Simulation summary

According to PBEsol, a neutral Ni-on-Ge antisite (site 2 of 4) in Pt3Ni5Ge5Si3 [Cm] (32-atom cell, from the pure elements) has a defect formation energy of 1.45 eV. At the PBEsol level, tin incorporated on the gallium sublattice (site 3 of 3) in triclinic Ga$_{3}$Al$_{5}$P$_{4}$As$_{4}$ [P1] (substituted fraction x = 1/6) (remark: doubtful) shows a substitution energy E$_{sub}$ of 1.41 eV. At the mBEEF level, a (10$\bar{1}$0)-oriented trigonal Pb$_{2}$CdSe$_{3}$ surface [P$\bar{3}$m1] (14.6 Å thick) shows a valence band maximum below the vacuum level of 5.14 eV. According to SG4, a (11$\bar{2}$0)-oriented trigonal TlCdInBr$_{6}$ surface [P312] (10.5 Å thick) (remark: doubtful: it includes the strain energy of another functional's geometry) has a surface energy γ of 0.09 J m⁻². According to r2SCAN, triclinic Al$_{7}$P$_{4}$Sb$_{2}$As [P1] has a polycrystalline longitudinal sound velocity of 6.473 km/s, a transverse sound velocity v$_{t}$ of the polycrystalline aggregate of 3.704 km/s and an elastic Debye temperature θ$_{D}$ of 430.4 K. At the HISS level, a (010)-oriented orthorhombic Ag$_{2}$SnTiS$_{4}$ surface [Pmn2$_{1}$] (13.1 Å thick) (remark: doubtful: it includes the strain energy of another functional's geometry) shows a surface energy γ of 0.14 J m⁻². At the r2SCAN+D3(BJ) level, a (10$\bar{1}$0)-oriented hexagonal Ti$_{2}$Cu$_{3}$Al surface [P6$_{3}$/mmc] (4.3 Å thick) shows a calculated energy gap of 0.00 eV. At the WC level, a (110)-oriented cubic TaMn$_{2}$Ge surface [Fm$\bar{3}$m] (4.2 Å thick) shows a net magnetic moment μ of 1.10 μ_B/atom. According to PET-MAD-S 1.6 (machine-learned potential), SnGe3 [C2] has a cell volume per atom of 25.9 Å3/atom. According to r2SCAN, monoclinic Ga$_{2}$Al$_{2}$P$_{3}$As [Pm] has a calculated max. energy gap near E$_{F}$ of 1.711 eV and a calculated ε(lowest unoccupied) − ε(highest occupied) of 1.711 eV. According to r2SCAN, a neutral tin vacancy (site 5 of 5) in rhombohedral Sn$_{5}$Si$_{2}$Ge$_{7}$ [R3m] (42-atom simulation cell, with respect to the elemental phases) (remark: doubtful: a label or description may not fit the structure that was computed) has a defect formation energy of 0.36 eV. According to r2SCAN, tetragonal HfPd$_{4}$Au$_{4}$ [I4/mmm] has a cell volume per atom of 16.5 Å3/atom.